First-principles data

1. tetragonal Ti5RuFe4 intermetallic (space group P4/mmm, tetragonal), uniaxial strain ε = +0.8% along [110]: DFT (PBEsol) near-Fermi-level density of states (DOS, window half-width ≈ 0.2 eV) 0.337 states/eV per atom, elastic strain energy 0.516 meV atom⁻¹, applied uniaxial stress (σ > 0 for tension) 1.922 GPa
2. monoclinic Mn2Pd3Ni intermetallic (space group C2/m, monoclinic): DFT-LDA near-Fermi-level density of states (DOS, window half-width ≈ 0.2 eV) 0.780 states/eV per atom, spin polarization ratio near the Fermi energy -11.23 %, largest local spin magnetic moment μ_spin 3.627 μ_B
3. hexagonal Mn6BSi2 (space group P-62m, hexagonal), non-spin-polarized: DFT (PBEsol) near-Fermi-level density of states (DOS, window half-width ≈ 0.2 eV) 1.581 states/eV per atom, energy relative to the FM-initialized state 84.45 meV per Mn atom
4. Sr2IrPt3In4 (space group P-4m2), on the lattice of Sr2IrPt3Al4: HSE06 hybrid DFT (remark: doubtful) near-Fermi-level density of states (DOS, window half-width ≈ 0.2 eV) 0.312 states/eV per atom
5. tetragonal molybdenum carbide (Mo2C) (space group I4/mcm, tetragonal): DFT (PBEsol) near-Fermi-level density of states (DOS, window half-width ≈ 0.2 eV) 0.660 states/eV per atom
6. Ca2TlGaN2 (space group P4mm): SCAN (remark: doubtful: the k-mesh, or the interpolation on it, may be too coarse) near-Fermi-level density of states (DOS, window half-width ≈ 0.2 eV) 0.128 states/eV per atom
7. orthorhombic Hf3BN2 (space group Immm, orthorhombic): HSE06 hybrid DFT near-Fermi-level density of states (DOS, window half-width ≈ 0.2 eV) 0.173 states/eV per atom
8. trigonal Hf3S2Te4 (space group P3m1, trigonal): DFT-LDA near-Fermi-level density of states (DOS, window half-width ≈ 0.2 eV) 0.204 states/eV per atom
9. MAX-phase Zr2InN, under biaxial strain of -0.8% in the (0001) plane: r2SCAN+rVV10 near-Fermi-level density of states (DOS, window half-width ≈ 0.2 eV) 0.391 states/eV per atom, elastic strain energy 1.738 meV atom⁻¹, average in-plane stress (σ_xx + σ_yy)/2 (tensile > 0) -2.081 GPa
10. Hg3Ga3Se4Te2, sheet: DFT-LDA near-Fermi-level density of states (DOS, window half-width ≈ 0.2 eV) 0.271 states/eV per atom
11. rhombohedral IrRhNi2Al4 intermetallic (space group R-3m, rhombohedral): rSCAN near-Fermi-level density of states (DOS, window half-width ≈ 0.2 eV) 0.545 states/eV per atom
12. orthorhombic lanthanum nickel oxide (LaNiO3) (space group Imma, orthorhombic), ε_biax = -4.5% in the (001) plane, all other strains zero: r2SCAN meta-GGA near-Fermi-level density of states (DOS, window half-width ≈ 0.2 eV) 0.241 states/eV per atom, elastic strain energy 73.46 meV atom⁻¹, average in-plane stress (σ_xx + σ_yy)/2 (tensile > 0) -25.97 GPa
13. tetragonal Pt8Zr intermetallic (space group I4/mmm, tetragonal): HSE06 hybrid DFT near-Fermi-level density of states (DOS, window half-width ≈ 0.2 eV) 0.715 states/eV per atom
14. monoclinic Zr3Ti2VNi2 intermetallic (space group C2, monoclinic): r2SCAN meta-GGA near-Fermi-level density of states (DOS, window half-width ≈ 0.2 eV) 1.142 states/eV per atom
15. monoclinic ordered Hf0.5Zr1.5NiGeSi (space group Cm, monoclinic), P = 5 GPa: DFT-LDA near-Fermi-level density of states (DOS, window half-width ≈ 0.2 eV) 0.571 states/eV per atom
16. ScTaPt4Ga2 (space group P-6m2), at 6 GPa: r2SCAN meta-GGA near-Fermi-level density of states (DOS, window half-width ≈ 0.2 eV) 0.408 states/eV per atom
17. Co5Si3 (space group Cmmm), on the lattice of Co5Ge3: r2SCAN meta-GGA near-Fermi-level density of states (DOS, window half-width ≈ 0.2 eV) 0.646 states/eV per atom, spin polarization ratio near the Fermi energy -14.30 %, largest local spin magnetic moment μ_spin 1.401 μ_B
18. trigonal Sn5C3Ge2 (space group P3m1, trigonal): WC (remark: doubtful) near-Fermi-level density of states (DOS, window half-width ≈ 0.2 eV) 0.170 states/eV per atom
19. FeCoPt2 (space group P4/mmm): AM05+SOC near-Fermi-level density of states (DOS, window half-width ≈ 0.2 eV) 0.809 states/eV per atom, largest local spin magnetic moment μ_spin 2.946 μ_B, highest atom-resolved orbital moment m_L in absolute value 0.077 μ_B
20. PdPt3In4 (space group Im-3m), +1.5% uniaxial strain along [110]: SCAN+rVV10 near-Fermi-level density of states (DOS, window half-width ≈ 0.2 eV) 0.320 states/eV per atom
21. cubic nickel gold selenide (Ni3AuSe) (space group Pm-3m, cubic): r2SCAN meta-GGA near-Fermi-level density of states (DOS, window half-width ≈ 0.2 eV) 0.601 states/eV per atom, elastic stiffness coefficient c11 289.0 GPa, elastic stiffness coefficient c12 35.46 GPa, elastic stiffness coefficient c44 -11.93 GPa
22. orthorhombic MoCu intermetallic (space group Pmma, orthorhombic): SCAN near-Fermi-level density of states (DOS, window half-width ≈ 0.2 eV) 0.665 states/eV per atom, mean Fermi speed 3.992 10⁵ m/s
23. PuGa2 (space group P6/mmm): DFT (PBEsol) near-Fermi-level density of states (DOS, window half-width ≈ 0.2 eV) 2.009 states/eV per atom, mean Fermi speed 1.426 10⁵ m/s, spin polarization ratio near the Fermi energy 69.83 %, largest local spin magnetic moment μ_spin 5.014 μ_B
24. cubic TaPt3 intermetallic (space group Pm-3m, cubic), ε_biax = +2% in the (110) plane, all other strains zero: HSE06 hybrid DFT near-Fermi-level density of states (DOS, window half-width ≈ 0.2 eV) 0.941 states/eV per atom, mean Fermi speed 3.371 10⁵ m/s
25. orthorhombic MgCu2SiTe4 (space group Amm2, orthorhombic): r2SCAN meta-GGA near-Fermi-level density of states (DOS, window half-width ≈ 0.2 eV) 0.241 states/eV per atom
26. orthorhombic ordered Zr0.5Ti2.5GaO (space group Amm2, orthorhombic): DFT (PBEsol) near-Fermi-level density of states (DOS, window half-width ≈ 0.2 eV) 0.605 states/eV per atom
27. Heusler TiRu2Al (space group Fm-3m): SOGGA near-Fermi-level density of states (DOS, window half-width ≈ 0.2 eV) 0.905 states/eV per atom, mean Fermi speed 3.387 10⁵ m/s, VRH shear modulus G 104.3 GPa, polycrystalline Young's modulus (Hill) 272.4 GPa, elastic stiffness coefficient c11 365.9 GPa, elastic stiffness coefficient c12 166.6 GPa
28. tetragonal Au2PBi (space group I-42d, tetragonal), using the In2PBi cell parameters: DFT-LDA near-Fermi-level density of states (DOS, window half-width ≈ 0.2 eV) 0.833 states/eV per atom
29. orthorhombic Ag4Co intermetallic (space group Ibam, orthorhombic): r2SCAN meta-GGA near-Fermi-level density of states (DOS, window half-width ≈ 0.2 eV) 0.419 states/eV per atom, spin polarization ratio near the Fermi energy -36.06 %, largest local spin magnetic moment μ_spin 1.996 μ_B
30. trigonal yttrium lutetium titanium oxide (YLuTi2O6) (space group P-3m1, trigonal): DFT-LDA near-Fermi-level density of states (DOS, window half-width ≈ 0.2 eV) 0.601 states/eV per atom, largest local spin magnetic moment μ_spin 0.000 μ_B
31. monoclinic Pd3Sn4 intermetallic (space group C2/m, monoclinic): MS-B86bl near-Fermi-level density of states (DOS, window half-width ≈ 0.2 eV) 0.346 states/eV per atom
32. monoclinic ordered In2S2Se0.5Te0.5 (space group C2/m, monoclinic): DFT-LDA near-Fermi-level density of states (DOS, window half-width ≈ 0.2 eV) 0.425 states/eV per atom